| formula | space group | case | method | elastic tensor component C44 [GPa] | Poisson's ratio (Voigt–Reuss–Hill average) | polycrystalline longitudinal sound velocity [km/s] | shear sound speed (polycrystalline) [km/s] | elastic Debye temperature θD [K] |
|---|---|---|---|---|---|---|---|---|
| tetragonal PtNiCu₃Al₅ | P4mm | - | MACE-MPA-0 (machine-learned potential) | 77.21 | 0.410 | 4.972 | 1.941 | 277.5 |
| tetragonal Ta₂CrOs | P4/mmm | - | PET-OMat-S (machine-learned potential) | 95.58 | 0.307 | 4.944 | 2.608 | 347.9 |
| rhombohedral MgLa₂SiO₆ | R3̄ | - | SevenNet-0 (machine-learned potential) | 58.33 | 0.355 | 6.295 | 2.982 | 443.5 |
| trigonal MgHg₃Se₃Te | P3m1 | - | r2SCAN | 11.61 | 0.366 | 3.083 | 1.417 | 152.5 |
| rhombohedral BaNbSb₂ | R3̄m | - | PET-OMAD-S (machine-learned potential) | 50.49 | 0.331 | 3.620 | 1.820 | 198.2 |
| MgCdHg2Te4 | P3m1 | - | PET-OMat-S (machine-learned potential) | 10.86 | 0.328 | 2.860 | 1.448 | 146.1 |
| tetragonal LaCo₆As₂ | P4/mmm | - | PET-OMat-S (machine-learned potential) | 68.84 | 0.322 | 4.725 | 2.422 | 330.1 |
| rhombohedral Ga₇PAs₄Sb₂ | R3m | with the lattice vectors of In₇PAs₄Sb₂ | PET-MAD-S 1.6 (machine-learned potential) | 27.44 | 0.073 | 3.811 | 2.587 | 271.0 |